Calculations on the (110) surface of Sc5Pt4Ga in P4/mmm (9.3 Å film) with DFT-r2SCAN yield a surface energy γ of 1.25 J/m².
Calculations on the (010) surface of Y2ScN3 in Immm (9.5 Å film) with MACE-MPA-0 (machine-learned potential) yield a surface energy γ of 1.10 J/m².
Calculations on orthorhombic intermetallic Mg₂YAu(110) in Cmcm (slab thickness = 12.1 Å) with optB86b-vdW (remark: doubtful: it includes the strain energy of another functional's geometry) yield a surface energy γ of 1.22 J/m².
With DFT-HSE06, we obtain for monoclinic La₆GeSe₅(010) in C2/m (slab thickness = 19.3 Å) (remark: doubtful: it includes the strain energy of another functional's geometry) a surface energy γ of 0.80 J/m².